Calculated properties

clean Co(0001) vs. amorphous SiO2 with 4.1 OH/nm², initial uptake of bis(ethylbenzene)molybdenum with no inhibitor, precursor at 10 Pa | transition-state theory on rev-vdW-DF2//r2SCAN+rVV10 (no better than guessing on published processes) (remark: this method missed its lab check on sticking probabilities; first steps on ideal surfaces, not a film's selectivity; one patch of a glass that a learned potential made; the limits are for a further step that takes 1 s or no time; the slab has a lower form; this approach missed its lab check on selectivity; uptake on Co(0001) may be too high; uptake on SiO2 is rough) | lower bound on the uptake rate on Co(0001) relative to that on SiO2 at 150 °C, as log10 6.5 | lower bound on the uptake rate on Co(0001) relative to that on SiO2 at 250 °C, as log10 6.4 | lower bound on the uptake rate on Co(0001) relative to that on SiO2 at 350 °C, as log10 6.3 | upper limit of log10 of the uptake rate on Co(0001) over that on SiO2 at 150 °C 8.9 | upper limit of log10 of the uptake rate on Co(0001) over that on SiO2 at 250 °C 10.9 | upper limit of log10 of the uptake rate on Co(0001) over that on SiO2 at 350 °C 12.3